Calculations on the solution reaction HCl + Si(OH)3(OB(OH)2) → BCl(OH)2 + Si(OH)4 (solvent: water) (1 M undissociated species in pure water, implicit solvent only) with ωB97M-V/SMD//B3LYP-D4 (remark: checked against only a few measurements) yield a Δ_rG(25 °C) of 25.1 kJ mol⁻¹ and an electronic reaction energy of 30.6 kJ mol⁻¹. Calculations on Cl in place of one Ta atom 3.3 Å below the N-terminated ε-TaN(10-11) surface with RPBE on rescaled rev-vdW-DF2 geometries (remark: the same calculation in rev-vdW-DF2 missed its lab check on pure metals) yield a Cl_Ta defect formation energy with chemical potentials fixed by gas-phase HCl minus ½ H2 for Cl and the elemental solid for Ta of 6.58 eV. Calculations on an O atom (bonded to 3 In and 1 Zn; 2.61 Å from the defect) at an O vacancy holding two H (charge +2; as one H on metal and a hydroxyl; the missing O was bonded to 3 In and 1 Zn; nearest metals Zn at 1.7 Å, In at 2.2 Å, In at 2.3 Å, In at 2.5 Å and Zn at 3.0 Å) in amorphous form of InGaZnO4 with HSE06 on r2SCAN geometries (remark: such values missed their lab check; a learned potential made the glass) yield a C_Q(¹⁷O) of 1.52 MHz. Calculations on one CO2 molecule in organosilicate glass (SiCOH) with one methyl group to three Si (modelled as Si30C10O55H30) (at one cell's lowest site, centred 3 Å from the nearest atom of the undisturbed glass, closest contact O to H 2.72 Å, at rest) with r2SCAN+rVV10 (remark: the glass is a bond-switching model) yield an ω_harm of the guest (highest mode, fixed host) of 2410 cm-1, a harmonic wavenumber ν̃ of the 2nd highest guest mode in a rigid glass matrix of 1350 cm-1, a 3rd highest harmonic frequency of the guest (host atoms fixed) of 640 cm-1, an ω_harm of the guest (4th highest mode, fixed host) of 630 cm-1, an ω_harm of the guest (5th highest mode, fixed host) of 100 cm-1 and an ω_harm of the guest (6th highest mode, fixed host) of 80 cm-1. Calculations on the cleavage of the Si–Ge bond by aqueous F⁻ in the SiF3-GeH3 cluster model of SiGe (3 additional explicit H₂O, etchant at 1 mol L⁻¹, associative reaction path) with ωB97M-V/C-PCM//B3LYP-D4 (remark: this method missed its lab check; no saddle was found, so a constrained structure stands in for it; in ωB97M-V/SMD it lies below a neighboring minimum, so is no barrier from that side) yield a Gibbs free energy of the first transition state (Si-F bond formation) relative to the separated reactants at 25 °C of 35.4 kJ mol⁻¹. With r2SCAN+rVV10, we obtain for the reaction O-SiMe2(NMe2)* + H2 → O-SiHMe2* + HNMe2 (co-reactant's ligand exchange; following O-H* + SiMe2(NMe2)2 → O-SiMe2(NMe2)* + HNMe2; the grafted Si is bonded to one O of the surface) on α-cristobalite SiO2(101) with 4.9 Q3 silanols (single Si-OH) per nm² (in-plane supercell area 1.63 nm²) (remark: not checked against measurements) a reactant adsorption energy (negative if bound) of -0.07 eV, a ΔE_rxn from the separated reactants to the separated products of 1.00 eV, an E(adsorbed products) − E(separated reactants), before desorption of 0.77 eV and a ΔE_des of the gaseous product of 0.23 eV. With transition-state theory on optB88-vdW//r2SCAN+rVV10, we obtain for tetrakis(dimethylamido)hafnium adsorbed on a full inhibitor layer of trimethylamine (bound by NMe3 → C3H8N* + ½ H2; 3.4 per nm²) on clean W(110) (1.48 nm² supercell, gas pressure 10 Pa) (remark: not checked against measurements; with estimated vibrations) a log10(equilibrium coverage) of the molecularly adsorbed species at 250 °C, as a fraction of sites and with reactions neglected of -7.8. With PBEsol + Landauer transport, we obtain for the B20 CoSi(001) / 4 atomic planes of hcp Ru(0001) / B20 CoSi(001) junction (films in order from the bottom, supercell of 5/15/5 surface cells, strained ≤ 1.7% to match, close-packed rows of each film at 3° then 3° to those of the film below) (remark: the same calculation in r2SCAN missed its lab check on sharp joins of pure metals; an idealized interface; sensitive to the cell, as the crystal has few channels; its magnetic state is unsure) a RA of the spin-up channel alone of 60.5 fΩ m² and a specific resistance of the spin-down channel of 60.4 fΩ m².